Task: estimate the DFT-HSE06 result for boron at the oxygen position in zircon (ZrSiO4) (remark: a further charge may be stable).
Answer: upper limit of the stable charge-state range 5 e

Task: estimate the DFT-HSE06 result for a normal Ge–Ge bond carrying an added F atom close to the Ge(001)/GeO2 interface (1.1 Å into the Ge from interface 1) (remark: one site in one model; a metastable level; this method missed its lab check).
Answer: energy of the +1/0 charge transition level above the valence-band maximum of germanium 0.52 eV and energy of the 0/-1 charge transition level above the valence-band maximum of germanium 0.07 eV

Task: estimate the rev-vdW-DF2 result for Mo((CH3)3CN)2Cl2 adsorbed on Mo(110) precovered with 9.1 O per nm² (1.75 nm² cell) (remark: an adsorbed state may be short-lived; it may split as it lands).
Answer: q_ads (Bader) -1.36 e, Δφ on adsorption -0.80 eV and highest harmonic wavenumber of the adsorbate 3071 cm⁻¹

Task: estimate the rev-vdW-DF2 result for the reaction Ir(cyclo[CCH2CH2CHCHCH2CH2CH])(MeCp)* → Ir(MeCp)* + cyclo[CCH2CH2CHCHCH2CH2CH]* on Ir(100) (remark: this method puts whole depositions too far uphill; an adsorbate's ring lies on the surface, and has nearly left its metal).
Answer: reaction energy for separately adsorbed reactants and products -0.31 eV

Task: estimate the r2SCAN-D4/SMD//B3LYP-D4 result for the aqueous cleavage of the In-P bond of In(OH)2(H2O)-PH2 (a cluster model of InP) by HF (4 further explicit waters, etchant at 1 mol/L, a path on which the metal first binds the new group) (remark: this method missed its lab check; includes the metal's uptake of water; the metal may hold too few waters).
Answer: G(product complex) − G(separated reactants) at 25 °C -12.8 kJ/mol

Q: What does DFT-r2SCAN give for Ru at the Ir(111)/N-terminated wurtzite AlN(000-1) coincidence interface (substituting on the most compressed Ir site, one solute atom per 0.77 nm², matched at 4:3 surface cells, rotated by 30°, AlN strained by 1% and 1%) (remark: not checked against measurements; an idealized interface, with no sites tried inside the AlN)?
A: The segregation energy relative to a substitutional site in bulk Ir (negative = favorable segregation) is 0.05 eV.

Q: What does rev-vdW-DF2 give for the reaction Ru(acac)2(CO)2* → Ru(acac)(CO)2* + acac* on Ru(10-15) precovered with 4.1 CH3 per nm² (1.69 nm² cell, acac: acetylacetonate) (remark: this method missed its lab check on clean surfaces' barriers; any barrier to entering the layer is left out; DFT didn't follow the whole path)?
A: The E_TS relative to the gas-phase reactant is -1.96 eV.

Q: What does ωB97M-V//ωB97X-D3(BJ) give for the gas-phase dissociation Zr(OMe)4(NCMe)⁻ (rearranged) → Zr(OMe)4⁻ + MeCN (NCMe: acetonitrile) (remark: not checked against measurements; the ion may have a lower form)?
A: The dissociation energy at 0 K is 1.03 eV.

Q: What does r2SCAN ΔSCF on r2SCAN+rVV10 geometries give for a Si atom (bonded to 2 H and 2 N, and to O of the surface) of intact adsorbed SiH2(NEt2)2 on InGaZnO4 (amorphous, 6.9 surface OH per nm²) (coverage 0.43 per nm²) (remark: its lab check passed, but had no case like this; one small patch, and a learned potential made the glass; the surface is metastable, as it has a lower form; at best metastable, as a reacted form is lower; a bond of the surface opens)?
A: The Si 2p3/2 core ionization energy (relative to the vacuum level of the surface with no adsorbate, calibrated using one experimental peak) is 105.29 eV.

Q: What does r2SCAN on r2SCAN+rVV10 geometries give for a C atom (in C3H7O; bonded to 3 H and C; one of 2 alike) of the adsorbed product of the step Ti(OiPr)4 → Ti(OiPr)3* + OiPr* on clean (101) face of TiO2 in the anatase structure (coverage 0.86 per nm²) (remark: the product may have lower forms)?
A: The net Bader charge of the carbon atom in the ground state is 0.05 e, the Bader charge on C in the core-hole state, including the charge of the hole is -1.10 e and the change in adsorbate Bader electron population from the ground state to the core-hole state (overestimates electron transfer) is 0.18.

Q: What does r2SCAN on HSE06 geometries give for Hf on Al's site next to interstitial H in wurtzite AlN (P63mc) (charge -1, spin 1/2, about C1 symmetry)?
A: The sum of Al atomic spin populations is 0.36 electrons, the sum of H atomic spin populations is 0.00 electrons, the sum of Hf atomic spin populations is 0.30 electrons and the sum of N atomic spin populations is 0.33 electrons.

Q: What does harmonic transition-state theory on RPBE//rev-vdW-DF2 give for the reaction CH3C(O)O* → CH2C(O)O* + H* on Rh(100)?
A: The log10 of the forward rate constant in s⁻¹ at 200 °C is 1.0, the log10 of the forward rate constant in s⁻¹ at 300 °C is 2.8, the log10 of the forward rate constant in s⁻¹ at 400 °C is 4.0 and the 300 °C reverse rate constant per site at unit coverages, log10(k/s⁻¹) is 7.9.

Task: estimate the r2SCAN+rVV10 on rev-vdW-DF2 geometries result for an ordered monolayer of the phosphonic acid C10H6F17O3P (R-PO(OH)2 → RPO3H* + H*, R = 1H,1H,2H,2H-perfluorodecyl, H* on a surface anion) on adsorbate-free rutile-type GeO2(110) (2.24 molecules per nm², 2 per cell) (remark: not checked against measurements; sensitive to the slab's thickness; protons moved, so the layer isn't quite the equation's product).
Answer: reaction energy per molecule relative to the uncoated surface and gas-phase molecules (negative = favorable) -4.27 eV

Task: estimate the rev-vdW-DF2//r2SCAN+rVV10 result for the reaction HfCl* + F* + SiCl4(g) → HfCl2* + SiFCl3(g) at a top Hf atom (originally bonded to 6 F; already out on the surface, 6.3 Å from its lattice site) on HfO2(-111) (monoclinic, fluorinated surface, 18.3 F/nm²) (in a rebuilt form of the surface, 1.31 nm² cell) (remark: not checked against measurements; the surface has many rebuilt forms, and lower ones may exist; the surface is metastable, as it has a lower form).
Answer: reaction energy ΔE for taking up the ligand -0.22 eV

Task: estimate the DD-RSH-CAM result for an aluminum interstitial in alpha-Si3N4 (remark: a lower state may be missing; the carriers may be the host's own; a charge may not be stable; this method missed its lab check).
Answer: lowest stable charge state -5 e

Task: estimate the r2SCAN on r2SCAN+rVV10 geometries result for a surface Ga atom (bonded to 3 N, and to F of the adsorbate; 0.1 Å below the adsorbate-free surface's top heavy atom; Ga-N 1.89 to 1.99 Å, Ga-adsorbate F 1.92 Å) beside intact adsorbed WF6 on bare GaN(10-10) (coverage 1.01 per nm²) (remark: partly dissociated, with a bond stretched by over 18%).
Answer: net Bader charge of the gallium atom in the ground state 1.73 e and Bader charge on Ga in the core-hole state, including the charge of the hole 2.04 e

Q: What does DFT-r2SCAN give for a defect pair of a lithium interstitial and germanium at the silicon position in alpha-quartz SiO2 (P3_221) (charge +1, atom: O with 1 Si at 1.64 Å, 1 Ge at 1.77 Å and 1 Li at 1.93 Å, 1.8 Å from the defect)?
A: The net Bader charge on O in the ground state is -1.49 e and the change in O Bader charge relative to the perfect crystal is 0.14 e.

Q: What does optB86b-vdW on r2SCAN geometries give for silicon diffusion by exchange with a vacancy in Al2Au (Fm-3m) (on Al's site, paired with a vacancy of Al, rich limits set by the pure elements or spontaneous vacancies, ignoring other compounds) (remark: the same calculation in r2SCAN missed its lab check; diffusion in real samples may be far faster)?
A: The diffusion activation energy at the equilibrium vacancy concentration under Au-rich conditions is 1.94 eV and the diffusion activation energy at the equilibrium vacancy concentration under Al-rich conditions is 2.60 eV.

Task: estimate the ωB97M-V//ωB97X-D3(BJ) result for the gas-phase reaction Al(CH3)2Cl + CH3CH2OH → Al(CH3CH2O)(CH3)Cl + CH4 (remark: this method missed its lab check on activation energies).
Answer: ΔH‡(298 K) relative to separated reactants on the singlet surface -25.4 kJ/mol

Q: What does PBEsol ΔSCF on r2SCAN+rVV10 geometries give for a Co atom (bonded to 4 C and Co, and to 2 Al of the surface) of intact adsorbed dicobalt hexacarbonyl tert-butylacetylene on clean (110) surface of RuAl (coverage 1.00 per nm²) (remark: its lab check passed, but had no case like this; partly dissociated, with a bond stretched by over 18%; its calibration, in a metal, may not carry over; at best metastable, as a reacted form is lower; less sure for a transition metal in a compound)?
A: The Co 2p3/2 binding energy (referenced to the Fermi level, calibrated to one measured line) is 778.94 eV.

Task: estimate the PBEsol on r2SCAN geometries result for magnesium diffusion by exchange with a vacancy in AlTi2C (P6_3/mmc) (on Al's site, paired with a vacancy of Al) (remark: the same calculation in r2SCAN missed its lab check; diffusion in real samples may be far faster).
Answer: Q with thermal equilibrium vacancies (relative to bulk Al) 3.83 eV

Q: What does DFT-r2SCAN give for Be migration by the interstitial mechanism in WC (P-6m2) (remark: not checked against measurements)?
A: The activation energy for migration within the (001) plane is 5.53 eV, the upper-bound activation energy for migration in three dimensions is 6.81 eV and the transition-state solution energy of Be, highest saddle, vs. elemental bulk Be is 6.20 eV.

Task: estimate the PBE0-D3(BJ)//ωB97X-D3(BJ) result for the gas-phase ligand exchange Ni(acac)2 + SiH(CH3)3 → NiH(acac) + Si(CH3)3(OC(CH3)(CHC(CH3)(O))) (acac: acetylacetonate) (remark: not checked against measurements; the saddle lies below the separated products; a ground state's spin is unsure).
Answer: 298 K activation enthalpy for the triplet channel measured from the separated-reactant asymptote 74.5 kJ/mol

Task: estimate the DFT-HSE06 result for Sc on Sn's site in rutile SnO2 (P42/mnm) (charge +1, spin 1, about C2v symmetry, nucleus: O with 2 Sn at 2.18 Å and 1 Sc at 2.27 Å, with the most spin, mean of 2 alike).
Answer: ¹⁷O principal hyperfine coupling constant (smallest in magnitude) 39.3 MHz, intermediate-magnitude principal value of the ¹⁷O hyperfine tensor 40.4 MHz, ¹⁷O HFC principal value A_ii (greatest in magnitude) -156 MHz and core-polarisation term of the isotropic ¹⁷O HFCC 56.3 MHz